First-principles data

1. CaTa2O6 (C2/m): r²SCAN (remark: doubtful) orientationally averaged effective hole mass (harmonic average) 1.421 m_e